DFT results

[MACE-MPA-0 (machine-learned potential)] Cu3AgO2 (space group R-3m) (remark: doubtful: the cell and its end members may not have kept one structure): Cu2O–Ag2O mixing energy (Pn-3m endmembers as reference) = -25.31 meV/atom